Simulation summary

hydroxylated α-Al2O3(0001), with 15.3 bridging OH per nm², band of the bend of OH bonded to two Al (the highest in wavenumber of 3 such; one mode per cell) at the reacting site after the step O-H* + SiMe3(NMe2) → O-SiMe3* + HNMe2, 1.4 nm² cell; PBEsol (remark: not checked against measurements; the product may have lower forms); infrared intensity (per cell, field normal to the surface): 0.9 km/mol
(001) TiO2/SnO2 SL (anatase), (m, n) = (1, 1) cation layers, stress σ = 0, space group I-4m2; DD-PBE0 on r2SCAN+rVV10 geometries (remark: not checked against measurements); theoretical band gap: 4.13 eV
CsCl-type RuAl(110) / about 10 Å of melt-quenched W2C / CsCl-type RuAl(110) junction, min. energy over 3 small samples, stack read from bottom to top, orientation relationship: close-packed rows parallel; r2SCAN + Landauer transport (remark: this method missed its lab check on sharp joins of pure metals; a learned potential made the glass; it has moments that may be an artifact); specific resistance: 3.63 fΩ m²; mean electron reflection probability: 83.2 %; Landauer conductance per area: 0.2291 ×10¹⁵ S/m²
process TiH3Cl(g) + e⁻ → TiH3(g) + Cl⁺(g) + 2e⁻; CCSD(T)//ωB97X-D3(BJ) (remark: not checked against measurements); thermochemical threshold energy at 0 K: 17.46 eV
amorphous HfO2 surface with an OH density of 6.7 nm⁻², HfCl4 adsorbed on a full inhibitor layer of bis(dimethylamino)dimethylsilane (bound by SiMe2(NMe2)2 + H* → SiC4H12N* + C2H7N; 1.7 per nm²), less one molecule per cell,, cell footprint 1.19 nm²; r2SCAN+rVV10 (remark: not checked against measurements; one patch of a glass that a learned potential made); molecular adsorption energy (negative if bound): -2.15 eV
thermal ALD of Ni2Si on Ni-terminated δ-Ni2Si(100) (axes b < a < c) from Ni(tmeda)Cl2, then SiCl4, then H2, doses: 10 Pa for 2 s then 100 Pa for 10 s then 100 Pa for 10 s, with 5 s purges, tmeda: tetramethylethylenediamine; a mean-field microkinetic model on RPBE//rev-vdW-DF2 (worse than guessing on published processes) (remark: this model missed its lab check; growth from the precursor alone may be false; the model has no sink for the precursor's carbon, so any that stays limits growth; the precursor may be bound too weakly, as this method favours another spin; no growth of Ni2Si; that may be false, as this functional puts deposition too far uphill; not yet steady); net Ni growth per cycle (100 °C): 0.075 atoms/nm²; net Si growth per cycle (100 °C): 0.00 atoms/nm²
ZnSe (zinc(II) selenide), Sn_{Zn}; r2SCAN with HSE06 band edges (remark: the host's gap may be too narrow); transition level above valence band (+2/+1): 1.09 eV; transition level below conduction band (+2/+1): 1.33 eV; transition level above valence band (+1/0): 1.50 eV; transition level below conduction band (+1/0): 0.92 eV
hydroxylated wurtzite ZnO(0001) with 5.6×10¹⁴ cm⁻² bridging OH groups, reaction O-H* + InMe3 → O-InMe2* + CH4 (first ligand exchange), cell cross-section 1.08 nm² parallel to the surface; RPBE//r2SCAN+rVV10 (remark: r2SCAN+rVV10 missed its lab check on barriers; the polar slab has an unscreened field); activation barrier (from the adsorbed state): 0.61 eV; transition-state energy (relative to the separated reactants): 0.42 eV; reverse barrier (from the adsorbed products): 1.54 eV
organosilicate glass (SiCOH) with one methyl group to three Si (modelled as Si30C10O55H30), one CO molecule, at one cell's bottleneck, centred 1.78 Å from the nearest atom of the undisturbed glass, closest contact O to H 2.46 Å; r2SCAN+rVV10 (remark: the glass is a bond-switching model; the gas only turns or shifts at the saddle; the top is approximate, as no saddle converged); length of the hop over the barrier: 0.1 Å; largest net move of an atom of the glass in the hop over the barrier: 0.1 Å; barrier of that single hop from its shallower side (at coarser settings): 0.25 eV; barrier of that single hop from its deeper side (at coarser settings): 0.25 eV
otherwise H-passivated Si(001)-2×1 surface with non-rebonded SB steps, reaction GeH2(g) → GeH2* (addition to dangling bonds; the Ge atom bridges the two sites) at two neighbouring atoms of a step's edge (bare Si and bare Si), cell cross-section 4.73 nm² parallel to the surface; RPBE//r2SCAN+rVV10 (remark: not checked against measurements; a structure isn't fully relaxed; one of the step's bonds has already formed); adsorption energy before reaction (negative if bound): -1.36 eV
wurtzite Al0.75Sc0.25N doped with 16.7% Y on the cation sites, (0001) epitaxial film, biaxial strain of 0%, alloy modelled by one Al28Sc12Y8N48 SQS, spatially uniform P reversal passing through hexagonal BN-like layers; r²SCAN; spontaneous polarization (half the charge switched along c): 100.8 μC/cm²
reaction [V(H2O)6]³⁺ ⇌ [V(OH)(H2O)5]²⁺ + H⁺ in aqueous solution; ωB97M-V/SMD//B3LYP-D4 with 12 explicit outer waters (remark: this method missed its lab check; the method's mean absolute error on like measurements is 1.6 log units); pKa at 25 °C: 3.6; standard Gibbs energy of reaction at 25 °C: 20.7 kJ/mol
bare W(110) substrate, ordered monolayer of the alkyne C8H6 (R-C≡CH → RCC* + ½ H2, R = phenyl); optB88-vdW on rev-vdW-DF2 geometries (remark: not checked against measurements; a small difference, which magnifies errors); reaction energy per added molecule (on going from 3.54 to 4.04 per nm², negative if favourable): -3.5 eV; reaction energy per added molecule (on going from 4.04 to 4.72 per nm², negative if favourable): -3.5 eV
junction formed by inserting 2 atomic layers of hexagonal close-packed titanium (0001) between two (110) faces of body-centered cubic tungsten, bottom-up layer order, 15:14:15 surface-cell ratio, up to 1.3% applied strain, close-packed rows parallel; r²SCAN (remark: this method missed its lab check; an idealized interface; a layer is distorted or partly rebuilt); work of adhesion (between the Ti and the upper W): 5.16 J/m²
one CO molecule on free-standing monolayer h-BN with a triangular nine-atom hole (six B and three N) whose 9 rim atoms each carry one H; HSE06-D3(BJ) on r2SCAN+rVV10 geometries (remark: r2SCAN+rVV10 missed its lab check on the few such cases measured; partly strain, at r2SCAN+rVV10's lattice constant); energy relative to the free gas (at the transition state for passing through): 0.039 eV; barrier to pass through the sheet from its deepest physisorption well: 0.233 eV; barrier from its well within the opening to the highest point of its way through: 0.233 eV
bare C54-TiSi2(001), O atom (in ClMoO2; bonded to Mo, and to Ti of the surface) of reacted MoO2Cl2 (split into ClMoO2 (on Si and Ti) and Cl (on Ti)), coverage 0.64 per nm²; r2SCAN on r2SCAN+rVV10 geometries (remark: the thin slab distorts; the surface is metastable, as it has a lower form; other products may be lower); Bader charge of O (ground state): -1.04 e; Bader charge of O (with the core hole, counting its charge): -0.71 e; adsorbate's gain of Bader electrons with the core hole (which overstates the charge transfer): 0.83
bixbyite indium sesquioxide, Se_{O}, charge 0, atom: O with 4 In at 2.14 to 2.28 Å, 2.8 Å from the defect; PBEsol ΔSCF on r2SCAN geometries (remark: such values missed their lab check); core-level O 1s binding-energy shift (relative to the perfect crystal): -0.26 eV
metal-ferroelectric-metal stack of (001)-oriented Pca2_1 ZrO2 and Co-terminated CoSi2(001) at zero bias, ferroelectric: 8 cation layers, single domain, electrodes: fluorite-type CoSi2 strained to the ferroelectric, interfaces: abrupt, polarization reference: cubic fluorite; PBEsol on r2SCAN+rVV10 geometries (remark: the same calculation in r2SCAN+rVV10 missed its lab check; includes any change in the interface's bonding); change in the electron barrier on polarization switching (pointing away from the electrode minus toward it): -1.00 eV
Si2N2O (disilicon dinitride oxide) (#36), B_{Si}-H_{i}, energetically preferred configuration in each charge state; HSE06 (remark: not checked against measurements); relaxation volume (charge 0): -2.8 Å³; slope of the formation energy with tensile biaxial strain in the (001) plane (charge 0): -39 meV/%; slope of the formation energy with tensile strain under uniaxial stress along [100] (charge 0): -76 meV/%
HCHO(ads) → HCO(ads) + H(ads) on Al-terminated γ-TiAl(110); optB88-vdW//rev-vdW-DF2 (remark: not checked against measurements); reaction energy (each species adsorbed separately): 0.04 eV
bare TiN(100), C atom (bonded to 2 C and N) of intact adsorbed aniline, coverage 0.86 per nm²; r2SCAN on r2SCAN+rVV10 geometries; Bader charge of C (ground state): 0.31 e; Bader charge of C (with the core hole, counting its charge): -0.87 e; adsorbate's gain of Bader electrons with the core hole (which overstates the charge transfer): 1.04
the reaction C2H4* → 2 CH2* on Si-terminated IrSi(011) (axes b < a < c); RPBE//rev-vdW-DF2; activation barrier from the adsorbed reactant: 1.54 eV; energy of the transition state relative to the gas-phase reactant: 1.07 eV
Cl at the Ir(111)/N-terminated wurtzite AlN(000-1) coincidence interface, 1 solute per 0.77 nm², 4:3 surface unit cell match, twist angle 30°, AlN strain 1% and 1%; r²SCAN (remark: not checked against measurements; an idealized interface, with no sites tried inside the AlN); free-surface segregation energy from a substitutional site in bulk Ir (negative if bound) (solute on the Ir fracture surface): -7.06 eV
bond scission of adsorbed CF3 that gives CF2* and F* on cobalt (0001); optB88-vdW//rev-vdW-DF2 (remark: not checked against measurements); reaction energy (each species adsorbed separately): -0.66 eV